At the PBEsol level, RbLi2SbBr6 [R-3] (+1.6% biaxial strain in the (0001) plane) shows an average volume per atom of 34.1 Å³/atom.